- Fe(CO)3⁺ + Br + 2e⁻ channel in electron ionization of gaseous FeBr(CO)3: CCSD(T)//ωB97X-D3(BJ) (remark: not checked against measurements; some of this molecule's thresholds have a large triples correction; a ground state's spin is unsure) thermochemical threshold energy at 0 K 10.27 eV
- Ga2O3 bulk (space group C2/m), etch reaction 1/2 Ga2O3(s) + 3 iPrOH(g) → Ga(OiPr)3(g) + 1.5 H2O(g): ωB97M-V//r2SCAN+rVV10 (remark: only r2SCAN+rVV10 has a lab check's verdict) overall reaction energy per atom removed 1.89 eV
- 4H-SiC (space group P63mc), Cl on C's site next to P on Si's site, 4H polytype, charge 0, Cs symmetry, atom: the defect's P, with 3 C and 3 Si as neighbours: r2SCAN on-site force constant (stiffest axis, with all other atoms held) 31.7 eV/Å², on-site force constant (middle axis, with all other atoms held) 31.4 eV/Å², on-site force constant (softest axis, with all other atoms held) 17.2 eV/Å²
- a-Ga-Zn-O (cation ratio Ga:Zn = 1:5), 60 Zn atoms, defect-free, quenched sample 6: r2SCAN (remark: such values missed their lab check; a learned potential made the glass) mean size of the quadrupole coupling C_Q of ⁶⁷Zn (over all) 21.1 MHz, mean size of the quadrupole coupling C_Q of ⁶⁷Zn (over the 55 bonded to 4 O) 21.4 MHz, mean size of the quadrupole coupling C_Q of ⁶⁷Zn (over the 5 bonded to 5 O) 18.7 MHz